DFT results

Q: What does r2SCAN ΔSCF give for Cu on Zn's site next to interstitial Li in wurtzite ZnO (space group P63mc) (charge 0, atom: Li with 4 O at 1.86 to 2.17 Å, 1 Cu at 2.20 Å and 3 Zn at 2.44 to 2.61 Å, part of the defect) (remark: such values missed their lab check, which had only other elements)?
A: The core-level Li 1s binding-energy shift (relative to Li on Zn's site at charge -1) is 0.94 eV, the initial-state part of the Li 1s shift (relative to Li on Zn's site at charge -1) is 1.37 eV and the final-state (screening) part of the Li 1s shift (relative to Li on Zn's site at charge -1) is -0.43 eV.